DFT results

We ran r²SCAN+rVV10 on matlockite-type europium oxide chloride and found that its crystallographic density Dx is 6.44 g cm⁻³, its cohesive energy is 5.18 eV atom⁻¹ and its D(EF) is 0.22 per eV per atom. When it is measured, the density is 6.42 g/cm³.

We ran r²SCAN+U on orthorhombic RbCo2F7 in Amm2 and found that its crystallographic density Dx is 3.68 g cm⁻³ and its signed distance to the hull of all other phases (positive above) is 31 meV per atom.

We ran r²SCAN+rVV10 on triclinic Cs3PdAuO4 in P1 and found that its crystallographic density Dx is 5.92 g cm⁻³, its signed distance to the hull of all other phases (positive above) is 76 meV per atom and its cohesive energy is 3.47 eV atom⁻¹.

We ran DFT (PBE) on monoclinic RbNaFe2O4 in Pc and found that its crystallographic density Dx is 3.74 g cm⁻³ and its cohesive energy is 4.50 eV atom⁻¹.

When rhombohedral CaAl2Sb2O7 in R32 is calculated with r2SCAN meta-GGA, the crystallographic density Dx is 4.10 g cm⁻³, the signed distance to the hull of all other phases (positive above) is 52 meV per atom and the cohesive energy is 5.35 eV atom⁻¹.

When monoclinic Ti2NiCu in P2_1/m is calculated with DFT (PBE), the crystallographic density Dx is 6.48 g cm⁻³, the signed distance to the hull of all other phases (positive above) is 48 meV per atom, the cohesive energy is 4.94 eV atom⁻¹ and the D(EF) is 1.14 per eV per atom.

We ran r²SCAN+rVV10 on orthorhombic nickelous iodide in Pnma and found that its crystallographic density Dx is 6.04 g cm⁻³, its signed distance to the hull of all other phases (positive above) is 36 meV per atom and its cohesive energy is 2.91 eV atom⁻¹. When NiI2 (CdCl2 type, R-3m) is measured, the density is 5.834 g/cm³ (298 K). When NiI2 (R-3m) is measured, the cohesive energy is 2.48 eV per atom (heats of formation).

When tetragonal BaAgCuS2 in P4/nmm is calculated with r2SCAN meta-GGA, the crystallographic density Dx is 5.92 g cm⁻³, the signed distance to the hull of all other phases (positive above) is 40 meV per atom and the cohesive energy is 4.01 eV atom⁻¹.